Simulation summary

Crystal, Symmetry, Case, Method, Remark, Result
triclinic C₅H₈LiNO₄, "P1, No. 1", -, r²SCAN+rVV10 and r²SCAN, signs depend on the cell's orientation, piezoelectric strain coefficient (d11) -0.8 pC/N; piezoelectric strain coefficient (d12) 0.1 pC/N; piezoelectric strain coefficient (d13) 2.8 pC/N; piezoelectric strain coefficient (d14) 0.3 pC/N; piezoelectric strain coefficient (d15) 7.7 pC/N; piezoelectric strain coefficient (d16) -4.1 pC/N
orthorhombic Sc₄P₃Se, "Cmmm, No. 65", -, r2SCAN, -, plasma energy 4.0 eV; root mean square Fermi speed 0.71 ×10⁶ m/s; states of both spins at Fermi level 0.23 per eV per atom; electron phonon coupling lambda 0.18; transport electron phonon coupling 0.22; phonon energy below which half of the transport coupling lies 28 meV
cubic TiCoSr₂O₆, "Fm-3m, No. 225", -, HSE06, -, electronic permittivity 6.82; refractive index 2.61; birefringence 0.000; reflectance below the gap 0.199; electronic polarisability 17.7 Å³ per formula unit
tetragonal CdBeGe₂As₄, "I-4, No. 82", mobile electrons, HSE06+SOC, -, Seebeck coefficient at 900 K (doping 1e+18 per cm³) -525 μV/K; Seebeck coefficient at 900 K (doping 1e+19 per cm³) -346 μV/K; Seebeck coefficient at 900 K (doping 1e+20 per cm³) -176 μV/K; Seebeck coefficient at 900 K (doping 1e+21 per cm³) -99 μV/K
Ga2SnO4, Ama2, electrons, HSE06+SOC, -, Seebeck coefficient at 600 K (doping 1e+18 per cm³) -685 μV/K; Seebeck coefficient at 600 K (doping 1e+19 per cm³) -488 μV/K; Seebeck coefficient at 600 K (doping 1e+20 per cm³) -296 μV/K; Seebeck coefficient at 600 K (doping 1e+21 per cm³) -125 μV/K
orthorhombic RbB₅O₆(OH)₄·2H₂O, "Aea2, No. 41", -, r²SCAN+rVV10 and r²SCAN, -, elastic constant (C44) 10.1 GPa; elastic constant (C55) 2.6 GPa; elastic constant (C66) 5.1 GPa
orthorhombic CrF₅, "Pbcm, No. 57", -, r²SCAN+U+rVV10, -, percent change of axes for 1 percent of volume (a) 0.48; percent change of axes for 1 percent of volume (b) 0.42; percent change of axes for 1 percent of volume (c) 0.10
tetragonal MoCdTeO₆, "P-42₁m, No. 113", -, r²SCAN+rVV10, -, isochoric specific heat at 298 K 0.399 J/(g K)